HSE06 predicts that Sr2IrH5 [I4mm, no. 107] (+3.6% uniaxial strain along [001]) (remark: without LO-TO splitting) has a top zone-centre optical mode of 2001 cm^-1.
MACE-MPA-0 (machine-learned potential) gives Al5P2As3 [Cm] (at 6 GPa) (remark: without LO-TO splitting) a top zone-centre optical mode of 440 cm^-1.
r2SCAN gives KNa4CuO2Se [P4/mmm] (+3% uniaxial strain along [001]) (remark: without LO-TO splitting) a top zone-centre optical mode of 629 cm^-1.
PET-MAD-S 1.6 (machine-learned potential) predicts that Cs2TiSe3 [Cmcm, no. 63] (+2% biaxial strain in the (010) plane, other dimensions held) (remark: without LO-TO splitting) has a top zone-centre optical mode of 348 cm^-1.